Crystal & Space group & Method & Result \\
\hline
C₈H₅FeNO₂ & #19 & hybrid DFT (HSE06) & calculated smallest direct gap 5.10 eV; calculated Eg (with SOC) 5.07 eV \\
Ca₂PtAl₄Ge₂ & #139 & DFT (r2SCAN) & average imaginary part of the interband relative permittivity (800–2500 nm) 12 \\
Cu4Te2SeS & I-42m & DFT (r2SCAN) & B0 73 GPa \\
Pd₈Al₂Bi & #8 & DFT (r2SCAN) & Bi 6p PDOS per atom integrated over occupied states 3.0; occupied Bi 6p band centre relative to EF -4.32 eV \\
Ba2Cu2IrO6 & C2/m & r²SCAN+U & dNN(Cu–O) 1.87 Å; dNN(Ir–O) 1.95 Å; dNN(Ba–O) 2.69 Å \\
PtRh₂Te₂ & #72 & DFT (r2SCAN) & Te 5p PDOS per atom integrated over occupied states 3.9; occupied Te 5p band centre relative to EF -5.03 eV \\
LiHfPd₆ & #123 & DFT (r2SCAN) & unscreened Drude plasma energy 4.69 eV; unscreened plasma energy (minimum over polarisation directions) 4.47 eV; energy of the lowest plasmon mode 9.31 eV; solar absorptance at zero transmittance 42 %; visible light transmittance of a 10 nm film 17 %; width of the photon-energy range with hyperbolic dispersion 0.00 eV \\
BaNH & Cmcm & DFT (r2SCAN) & me* (DOS) 0.44 m₀; effective density of states in the conduction band at 300 K 7.2e+18 cm^-3; CB1–CB2 separation 0.96 eV; hole effective mass mp* 0.99 m₀; DOS effective mass m*_DOS (holes) 1.4 m₀; 300 K effective density of valence-band states NV 4.2e+19 cm^-3 \\